First-principles data

HSE06 gives Cu4Pt3 (space group R3m) (biaxially strained by +2% in the (0001) plane) a mean density of states in a window of roughly ±0.2 eV centred on E_F of 0.346 states/eV per atom. PBEsol predicts that ZnAl2N (space group Cmcm) has a mean density of states in a window of roughly ±0.2 eV centred on E_F of 0.198 states/eV per atom. PBEsol predicts that CdAg2SiO4 (space group I-4) has a mean density of states in a window of roughly ±0.2 eV centred on E_F of 0.052 states/eV per atom. v2-sregTM predicts that Ir2MnV (space group P4/mmm) (remark: doubtful) has a mean density of states in a window of roughly ±0.2 eV centred on E_F of 0.752 states/eV per atom, a ⟨v_F⟩ of 4.314 10⁵ m/s, a DOS spin polarization near E_F of -43.40 % and a max. atomic spin moment m_s of 2.321 μ_B. PBEsol predicts that Nb5Sn (space group Cmmm) has a mean density of states in a window of roughly ±0.2 eV centred on E_F of 0.868 states/eV per atom, a G_VRH of 53.38 GPa, a VRH-averaged elastic modulus E of 145.3 GPa, a Hill-averaged Poisson ratio of 0.362, a speed of sound (longitudinal, polycrystalline) of 5.242 km/s and an isotropic aggregate V_S of 2.441 km/s. r2SCAN gives Al3Fe4Mn (space group P4/mmm) (uniaxially strained by +1% along [001]) (remark: doubtful: it relaxed to a cell whose proportions differ from the given one's by over 8%) a mean density of states in a window of roughly ±0.2 eV centred on E_F of 0.709 states/eV per atom, a DOS spin polarization near E_F of -44.87 %, a max. atomic spin moment m_s of 3.212 μ_B, a μ_orb of the most magnetic element of 0.012 μ_B, a strain energy of 8.351 meV/atom and a longitudinal stress in uniaxial tension (+) or compression (−) of 5.186 GPa. r2SCAN predicts that In5N2Sb3 (space group Imm2) (+1.6% [010] uniaxial strain, lateral dimensions fixed) has a mean density of states in a window of roughly ±0.2 eV centred on E_F of 0.244 states/eV per atom, a strain energy of 2.311 meV/atom and a longitudinal stress in uniaxial tension (+) or compression (−) of 2.086 GPa. LDA predicts that AlCu2Co2Ir (space group Imm2) has a mean density of states in a window of roughly ±0.2 eV centred on E_F of 1.175 states/eV per atom, a DOS spin polarization near E_F of -47.97 % and a max. atomic spin moment m_s of 1.150 μ_B. PBEsol+SOC gives SnGe (space group Amm2) (-1.5% uniaxial strain along [100], other dimensions held) a mean density of states in a window of roughly ±0.2 eV centred on E_F of 0.392 states/eV per atom. OFR2 gives AuNb8 (space group I4/mmm) a mean density of states in a window of roughly ±0.2 eV centred on E_F of 0.907 states/eV per atom. optPBE-vdW gives AlIrY (space group P-62m) a mean density of states in a window of roughly ±0.2 eV centred on E_F of 0.725 states/eV per atom. r2SCAN predicts that AuCd-type PtNb (strained +3.6% in shear between [010] and [001]) has a mean density of states in a window of roughly ±0.2 eV centred on E_F of 0.843 states/eV per atom, a ⟨v_F⟩ of 4.104 10⁵ m/s, a strain energy of 4.493 meV/atom and a shear component of the stress tensor of 2.402 GPa. SCAN+rVV10 predicts that NiSrBaSbO6 (space group F-43m) has a mean density of states in a window of roughly ±0.2 eV centred on E_F of 0.160 states/eV per atom. r2SCAN gives Co4Ru (space group I4/m) a mean density of states in a window of roughly ±0.2 eV centred on E_F of 0.814 states/eV per atom, a DOS spin polarization near E_F of -31.16 % and a max. atomic spin moment m_s of 1.868 μ_B. r2SCAN-L gives Bi2SnAgTe4 (space group P2/m) (pressure: 2 GPa) a mean density of states in a window of roughly ±0.2 eV centred on E_F of 0.617 states/eV per atom. r2SCAN gives Zn2Mg2Sr (space group I4/mmm) a mean density of states in a window of roughly ±0.2 eV centred on E_F of 0.564 states/eV per atom.